Calculated properties

a 2-atom Mo cluster on bare TiC(100), lowest form found, unreacted with the surface by r2SCAN+rVV10 (remark: this method missed its lab check) → energy gain per atom on clustering of isolated adatoms (positive if clustering is favourable) 0.38 eV, detachment energy of one atom to an isolated adatom 0.76 eV, formation energy per atom relative to the bulk metal 2.31 eV, Eb/n relative to isolated gas-phase atoms (positive = bound) 3.68 eV